{"formula": "gaseous FeCpMe(CO)2", "case": "name: dicarbonyl(cyclopentadienyl)(methyl)iron", "xc": "G0W0@ωB97X-D3(BJ)//ωB97X-D3(BJ)", "remark": "not checked against measurements", "binding energy of the occupied level numbered 1 from the HOMO, degenerate sets counted once [eV]": 7.9, "binding energy of the occupied level numbered 2 from the HOMO, degenerate sets counted once [eV]": 8.2, "binding energy of the occupied level numbered 3 from the HOMO, degenerate sets counted once [eV]": 8.6, "binding energy of the occupied level numbered 4 from the HOMO, degenerate sets counted once [eV]": 9.0, "binding energy of the occupied level numbered 5 from the HOMO, degenerate sets counted once [eV]": 9.8, "binding energy of the occupied level numbered 6 from the HOMO, degenerate sets counted once [eV]": 9.8}
{"formula": "monocation [Cr(H3SiO4)2(H2O)4]⁺ in water solution", "case": "octahedral, quartet, ligand bound by 2 O, protonated at O ×6; ligand, in any protonation state: silicate", "xc": "B3LYP-D4/C-PCM with no outer waters", "shortest Cr–O bond distance to the ligand [Å]": 1.891, "longest bond length from Cr to the ligand's O [Å]": 1.897, "shortest chromium–water bond length [Å]": 2.032, "longest Cr–OH2 bond length [Å]": 2.086}
{"formula": "Ge(100)-(2×1):OH,H with one OH and one H per dimer and the OH groups aligned along one side of the row", "case": "reaction O-H* + Zr(NMe2)4 → O-Zr(NMe2)3* + HNMe2 (first ligand exchange), 1.28 nm² slab cell", "xc": "rev-vdW-DF2//r2SCAN+rVV10", "remark": "r2SCAN+rVV10 missed its lab check on barriers; no saddle was found; the barrier from the intact adsorbed state is unknown", "E_a,overall incl. desorption (largest energy increase from any state to a later one) [eV]": 0.84}
{"formula": "gas-phase reaction CpIn + CH3SH → In(CH3S) + C5H6", "xc": "PBE0-D3(BJ)//ωB97X-D3(BJ)", "remark": "the same calculation in ωB97M-V missed its lab check on activation energies; the saddle lies below the separated products", "ΔH‡(298 K) relative to separated reactants on the singlet surface [kJ mol⁻¹]": 37.3}
{"formula": "AlH(CH3)2 on Al/Co-terminated CoAl(110) with 6.6 preadsorbed CO per nm²", "case": "simulation cell of 0.91 nm² in the surface plane", "xc": "rev-vdW-DF2", "net charge of the adsorbed species by Bader analysis [e]": 0.27, "work function shift upon adsorption [eV]": -0.17, "highest harmonic vibrational frequency of the adsorbate [cm-1]": 3084}
{"formula": "chlorinated m-HfO2(-111) with 9.2 Cl/nm²", "case": "reaction Hf(OH)3* + Cl* → Hf vacancy + HfCl(OH)3(g) at a top Hf atom (originally bonded to 4 O and 3 Cl), lateral cell area of 1.31 nm²", "xc": "RPBE//r2SCAN+rVV10", "remark": "not checked against measurements; a state may be metastable; includes the strain of a crowded layer; may include a rearrangement of the surface", "desorption energy (E_des) of the etch product [eV]": 0.36}
{"formula": "amorphous In-Ga-O with In:Ga = 1:1", "case": "O atom (bonded to 4 In; to 3 In without the defect; 2.80 Å from the defect) at an O vacancy holding one H (charge +1; as H on metal; the missing O was bonded to 3 In and 1 Ga; nearest metals In at 2.5 Å, In at 2.5 Å, In at 2.7 Å, Ga at 2.7 Å and In at 3.0 Å)", "xc": "r²SCAN", "remark": "not checked against measurements; a learned potential made the glass; includes a lasting rearrangement of the glass; without the cell's charged background, about 0.2 eV higher per unit of positive charge; with the core hole its sign may differ", "O 1s binding energy shift in the initial-state approximation, relative to the O mean in the pristine film [eV]": 0.22, "initial-state contribution to the O 1s binding energy shift, referenced to the same atom with no defect present [eV]": 0.66}
{"formula": "corundum (Al2O3)", "case": "(Ga_Al + v_O) complex, +1 charge state, S = 1/2, symmetry close to C1", "xc": "DD-PBE0 on HSE06 geometries", "remark": "this charge is never the stable one", "total aluminum spin population [electrons]": 0.31, "total gallium spin population [electrons]": 0.33, "total oxygen spin population [electrons]": 0.36}
{"formula": "3C-SiC", "sg": "F-43m", "case": "Co on Si's site, net spin 1 μB at charge 0 and 2 μB at charge -1, in a metastable form at charge -1", "xc": "r²SCAN", "remark": "the carrier changes its orbital on the way; from an extrapolated curve; such barriers missed their lab check, and real ones can be far lower", "classical electron capture barrier at charge 0 from the configuration coordinate diagram [eV]": 0.00, "classical h⁺ capture barrier (CCD curve crossing, q_initial = -1) [eV]": 1.03}
{"formula": "GaInO4Zn", "sg": "R3m", "case": "Gd_Ga, ordered structure, neutral defects at 1 × 10²⁰ cm⁻³, 300 K, RTA", "xc": "HSE06 (partly with r2SCAN force constants) + T-matrix and Boltzmann transport", "remark": "the same calculation in r2SCAN missed its lab check; the real, disordered material conducts heat much less well", "cut-off frequency below which phonon modes account for 50% of the lattice heat conduction [THz]": 1.4, "mean free path below which phonons carry 50% of the heat [nm]": 210}
{"formula": "polar orthorhombic Hf0.5Zr0.5O2(001) thin film (space group Pca2_1) with silicon-terminated CoSi2(001) top and bottom electrodes shorted together", "case": "8 cation planes thick, ordered alloy, fluorite-type CoSi2 strained to fit the film, abrupt single-domain model, polarization counted from cubic fluorite, with 1/2 O removed for each outermost cation at its top interface, polarized toward the top interface", "xc": "PBEsol on r2SCAN+rVV10 geometries", "remark": "not checked against measurements; the electrode is strained by up to 5.1%; includes any change in the interface's reconstruction", "uncorrected ΔE_red (stoichiometric → reduced interface, vs. O2 at 0 K) [eV per O removed]": 4.51}
{"formula": "the gas-phase oxidative addition WCp2 + Cl2 → WCp2Cl2", "xc": "ωB97M-V//ωB97X-D3(BJ)", "Eckart tunneling correction factor at 100 °C for the highest transition state on the triplet path": 1, "Eckart tunneling correction factor at 200 °C for the highest transition state on the triplet path": 1, "Eckart tunneling correction factor at 300 °C for the highest transition state on the triplet path": 1, "Eckart tunneling correction factor at 400 °C for the highest transition state on the triplet path": 1}
{"formula": "gas-phase ligand exchange Ni(EtCp)2 + Al(CH3)3 → Ni(EtCp)(CH3) + Al(EtCp)(CH3)2", "xc": "r2SCAN-D4//ωB97X-D3(BJ)", "remark": "not checked against measurements", "enthalpy of the activated complex at 298 K relative to the separated-reactant asymptote (triplet route, elementary step 1 of 2) [kJ mol⁻¹]": 21.4}
{"formula": "Ir in place of one Al atom 5.8 Å below the Al-terminated RuAl(100) surface", "xc": "RPBE on rescaled rev-vdW-DF2 geometries", "remark": "the same calculation in rev-vdW-DF2 missed its lab check on pure metals", "E_f(Ir_Al) with respect to solid Ir and Al [eV]": 2.09}
{"formula": "intermediate in the aqueous cleavage of the Si-C bond of SiF3-CH2OH (a cluster model of a low-k film, as made or after a plasma) by acid hydrolysis with H3O⁺", "case": "3 further explicit waters, etchant at 1 mol/L, associative path; at this point: adduct", "xc": "ωB97M-V/SMD//B3LYP-D4", "bond order (Wiberg) of the Si–C linkage to the departing fragment": 0.73, "intrinsic atomic orbital partial charge on the central silicon atom [e]": 1.92, "partial charge on the leaving carbon from intrinsic atomic orbital analysis [e]": -0.50, "Wiberg bond order of the new Si–O bond": 0.64}
{"formula": "second transition state (TS2) for breaking the Si-N bond of the Si3N4 model cluster Si(NH2)3-NH2 with HF2⁻(aq)", "case": "2 further explicit waters, etchant at 1 mol/L, associative path; at this point: Si-N breaks", "xc": "ωB97M-V/SMD//B3LYP-D4", "bond order (Wiberg) of the Si–N linkage to the departing fragment": 0.14, "intrinsic atomic orbital partial charge on the central silicon atom [e]": 1.82, "partial charge on the leaving nitrogen from intrinsic atomic orbital analysis [e]": -0.84}
{"formula": "reaction Ru(Me-amd)2(CO)2* → Ru(Me-amd)(CO)2* + Me-amd* on Ru(0001) precovered with 5.7 NH per nm²", "case": "1.59 nm² cell, Me-amd: N,N'-dimethylacetamidinate", "xc": "r2SCAN+rVV10//rev-vdW-DF2", "remark": "the same calculation in rev-vdW-DF2 missed its lab check on clean surfaces' barriers; the clean surface was searched harder than the layer; it binds differently on the clean surface", "change in apparent activation energy relative to the clean surface, both measured from the gas phase [eV]": 1.69}
{"formula": "reaction AlH(N(CH3)2)2* → AlH(N(CH3)2)* + N(CH3)2* on Al-terminated NiAl(100)", "xc": "r2SCAN+rVV10//rev-vdW-DF2", "remark": "the same calculation in rev-vdW-DF2 missed its lab check", "E_a from the adsorbed reactant [eV]": 0.97, "E_TS − E(gas-phase reactant) [eV]": -2.73}
{"formula": "lanthanum- and chlorine-doped tetragonal ZrO2 (space group P42/nmc) with La on 6.25% of the cation sites and Cl on 3.12% of the anion sites", "case": "cell and ions relaxed to zero stress, single Zr30La2O62Cl2 SQS cell", "xc": "r2SCAN+rVV10", "remark": "the tetragonal cell is distorted, and is tetragonal only on average", "average Bader charge of La [e]": 2.17, "average Bader charge of Zr [e]": 2.68, "average Bader charge of Cl [e]": -0.71, "average Bader charge of O [e]": -1.34}
{"formula": "CNb", "sg": "Fm-3m", "case": "diffusion of interstitial In", "xc": "r²SCAN", "q_Bader(In) at the transition state [e]": 0.83, "m_In at the TS [μB]": 0, "relaxation volume at the saddle point [Å³]": 29.7, "minimum In-C distance at the transition state [Å]": 1.98, "minimum In-Nb distance at the transition state [Å]": 2.36}
{"formula": "zinc-blende GeSi", "sg": "F-43m", "case": "Au_Si, an ordered alloy, charge +1, spin 1, about C1 symmetry, nucleus: Ge with 3 Si at 2.38 to 2.41 Å and 1 Au at 2.49 Å, 2.49 Å from the atom with the most spin", "xc": "PBEsol on HSE06 geometries", "remark": "the ground state is unsure", "site spin magnetisation (Voronoi-cell integration) [electrons]": 0.169}
{"formula": "bare cubic TaN(100), distorted", "case": "surface N atom (bonded to 4 Ta, and to Si of the adsorbate; 0.3 Å above the adsorbate-free surface's top heavy atom) beside intact adsorbed SiH2Cl2, coverage 0.65 per nm²", "xc": "r2SCAN on r2SCAN+rVV10 geometries", "remark": "the thin slab distorts; the surface is metastable, as it has a lower form; at best metastable, as a reacted form is lower", "ground-state q_Bader(N) [e]": -1.90, "Bader charge on core-ionised N, counting the hole's positive charge [e]": -1.56}
{"formula": "loss of one H atom from adsorbed CH3CH2I to the Rh(111) surface, leaving CH3CHI* and H*, at a CH2CHCH2 precoverage of 3.0 per nm²", "case": "simulation cell of 1.01 nm² in the surface plane", "xc": "harmonic transition-state theory on r2SCAN+rVV10//rev-vdW-DF2", "remark": "the same calculation in rev-vdW-DF2 missed its lab check on clean surfaces' barriers; the barrier may be too high, as the path starts above the reactants' lowest state; the slab's lower magnetic state isn't used", "decadic logarithm of the forward rate coefficient in s⁻¹ at 200 °C": 3.5, "decadic logarithm of the forward rate coefficient in s⁻¹ at 300 °C": 5.0, "decadic logarithm of the forward rate coefficient in s⁻¹ at 400 °C": 6.1}
{"formula": "hydroxylated α-cristobalite SiO2(101) (4.9 OH/nm², single silanols)", "case": "etch step (*NH)2(*O)SiF + HF(g) + HF(g) → (*NH)2SiF2 + *OH + HF(g) (HF breaking the Si-O back bond, with a second HF as the proton's relay; NH in place of two of the site's O neighbours), periodic slab with a lateral area of 1.63 nm²", "xc": "r2SCAN+rVV10", "remark": "not checked against measurements; a better way to the gas may need less", "energy required to desorb the volatile reaction product [eV]": 0.55}
{"formula": "amorphous In-Ga-Zn-O (In:Ga:Zn = 1:1:2)", "case": "Zn atom (with a share of the trapped electrons; neighbours O at 1.97, 2.03 and 2.08 Å; nearest metal Zn at 2.42 Å; 1.64 Å from the defect) at an O vacancy with one H 2.4 Å away (charge -1; as H on metal; the missing O was bonded to 1 In, 1 Ga and 2 Zn; the metals nearest to the vacant site are Zn at 1.5 Å, Zn at 1.6 Å, In at 2.0 Å, Ga at 3.0 Å and Ga at 3.6 Å)", "xc": "r²SCAN", "remark": "a learned potential made the glass; it may ionize in a larger cell; metals trap two of the electrons, and in HSE06 such forms are almost never as stable as charge +1; includes a lasting rearrangement of the glass", "sphere-projected s population difference for the same atom (defective minus defect-free)": 0.07}
{"formula": "C", "sg": "Fd-3m", "case": "Ru on C's site, charge -1, spin 1/2, about C3v symmetry, nucleus: C with 4 C at 1.50 to 1.56 Å and 1 Ru at 2.47 Å, 2.47 Å from the atom with the most spin, mean of 3 alike", "xc": "r2SCAN on HSE06 geometries", "remark": "in a test radical the isotropic part was over 25% off the all-electron value", "¹³C Fermi contact term a [MHz]": -8.42, "¹³C anisotropic hyperfine parameter b (A∥ = a + 2b) [MHz]": -0.81}
{"formula": "Sr and Ge co-doped wurtzite AlN (12.5% and 12.5% of cation sites, respectively)", "case": "σ = 0, Al36Sr6Ge6N48 SQS (one configuration), homogeneous P reversal, wurtzite → h-BN-like → inverted wurtzite", "xc": "HSE06 on r2SCAN+rVV10 geometries", "calculated bandgap energy (at the transition state) [eV]": 2.65}
{"formula": "amorphous In-Ga-Zn-O (In:Ga:Zn = 3:2:1)", "case": "O atom (bonded to 2 In and 1 Ga; 2.69 Å from the defect) at an O vacancy holding one H (charge +1; as H on metal; the missing O was bonded to 3 In; nearest metals In at 2.0 Å, In at 2.5 Å, In at 3.2 Å, In at 3.3 Å and Ga at 3.5 Å)", "xc": "HSE06 on r2SCAN geometries", "remark": "such values missed their lab check; a learned potential made the glass", "electric quadrupole coupling constant C_Q of the O-17 nucleus [MHz]": 5.24}
{"formula": "AsGa", "case": "Ir_Ga, most stable configuration of each charge state", "xc": "HSE06", "variation in defect formation energy with Fermi level at the top of the valence band, charge state +1, isotropic volume change of -1.5% [meV]": -14, "variation in defect formation energy with Fermi level at the top of the valence band, charge state +1, isotropic volume change of +1.5% [meV]": 15, "change in defect formation energy at -2% biaxial strain in the (001) plane, most favorable orientation, charge state +1, Fermi level at the VBM [meV]": -62, "change in defect formation energy at +2% biaxial strain in the (001) plane, most favorable orientation, charge state +1, Fermi level at the VBM [meV]": 89, "ΔE_form (-1% strain, uniaxial stress ∥ [110], q = +1, E_F at VBM, most stable orientation) [meV]": 37, "ΔE_form (+1% strain, uniaxial stress ∥ [110], q = +1, E_F at VBM, most stable orientation) [meV]": -9}
{"formula": "atomic H adsorbed on Si-terminated PtSi(011) (axes b < a < c) precovered with 11.4 F per nm²", "case": "1.58 nm² cell", "xc": "rev-vdW-DF2", "remark": "the surface itself rearranges; the layer rearranges into a lower form than its reference; an adsorbed state may be short-lived; the layer has a lower arrangement that the search missed; the search may have missed a lower arrangement of the layer; may include a further rebuilding of the surface; the layer is metastable", "shortest H–Pt bond length between adsorbate and surface [Å]": 1.64}
{"formula": "cubic O3Y2", "case": "(N_O + v_Y) complex, charge state 0, S = 1, Y site with 6 O neighbors at 2.28 Å on average, approximate C1 symmetry", "xc": "DD-PBE0 on HSE06 geometries", "remark": "such values missed their lab check; not corrected for spin contamination", "axial ZFS D_SS from the spin-spin interaction alone [MHz]": 38030, "magnitude of the zero-field splitting parameter E (spin-spin contribution only) [MHz]": 212}
{"formula": "CdTe", "case": "Y_Cd, most stable configuration of each charge state", "xc": "HSE06", "remark": "not checked against measurements", "triply degenerate eigenvalue of the elastic dipole tensor (q = +1, E_F = E_v, > 0 for dilatation of the crystal) [eV]": 4.8}